Computed values

- BaAu5 (P6/mmm), compare: mixture: PBEsol against the same mixture relaxed again energy above the competing phase assemblage at the GGA-PBEsol level -56 meV per atom
- cesium titanium iridium antimonide (CsTi2Ir8Sb2) (P4/mmm, No. 123): r2SCAN K_0 96 GPa
- magnesium rhodium zinc telluride (MgRh4ZnTe2) (P4mm, No. 99), (001)-oriented surface, slab: large: RPBE H adsorption energy (RPBE) -0.33 eV, adsorption energy of OOH calculated with the RPBE functional 4.67 eV, RPBE-calculated ΔE_ads(H) − ΔE_ads(OOH) -4.99 eV
- zinc tantalum niobium oxide (ZnTaNbO6) (P2_12_12, No. 18): HSE06 theoretical smallest valence-to-conduction band separation at the same k-point 5.12 eV
- NaBiS2 (Fd-3m): DD-RSH-CAM with spin-orbit coupling offset of the lowest direct gap above the band gap calculated with DD-RSH-CAM 0.32 eV
- ZnI2 (P3m1): r2SCAN+rVV10 G 6 GPa, modulus of elasticity 17 GPa
- Sr3LaSbTe3 (P4/mmm, No. 123): r2SCAN+rVV10 magnetic moment per atom 0.00 μ_B/atom
- sodium disilicate (I4cm, No. 108): r2SCAN G 17 GPa, modulus of elasticity 44 GPa; vs experiment: Na2Si2O5 (amorphous): shear modulus 22.9 GPa, Young's modulus 60.3 GPa
- Ni8Cu (Immm): r2SCAN crystallographic density D_x 9.28 g cm⁻³, decomposition energy ΔE_d (compound minus competing phases) 22 meV per atom, cohesive energy E_c 4.53 eV per atom, total DOS at the Fermi energy 1.09 per eV per atom
- cobalt nickel boride (Co5Ni3B4) (Amm2, No. 38): r2SCAN largest site-resolved magnetic moment 1.53 Bohr magnetons, magnetic polarization J 0.00 T, Fermi-level spin polarization magnitude 0.00 %, E(lowest non-FM order) − E(FM) -27 meV per magnetic atom
- CsNaZr5Ni4Cu2Sn6 (P3m1, No. 156): r2SCAN+rVV10 magnetic moment per atom 0.00 μ_B/atom
- titanium platinum boride (Ti4Pt2B9) (P3m1, No. 156), (0001)-oriented surface: r2SCAN surface formation energy 0.84 J m⁻²